Calculated properties

* amorphous InGaZnO4 of low density (5.53 g/cm³), Zn atom (bonded to 4 O; 3.54 Å from the defect) at interstitial H (charge -1; as H on metal; nearest metals Zn at 1.7 Å, In at 1.9 Å, Zn at 3.0 Å, Ga at 3.3 Å and Ga at 3.5 Å): LAK on r²SCAN geometries (remark: such values missed their lab check; a learned potential made the glass; usually not the lowest form at this charge) quadrupole coupling C_Q of ⁶⁷Zn 44.8 MHz